4H-silicon carbide, nickel at an interstitial site, 4H polytype, charge +1, spin 1/2, about Cs symmetry, nucleus: C with 4 Si at 1.85 to 2.06 Å and 1 Ni at 1.90 Å, 1.9 Å from the atom with the most spin; DD-PBE0 on HSE06 geometries; A_iso(¹³C): 12.9 MHz; axial component b of the carbon-13 hyperfine tensor (A∥ = a + 2b): 16.0 MHz; local spin population from Voronoi analysis: 0.161 electrons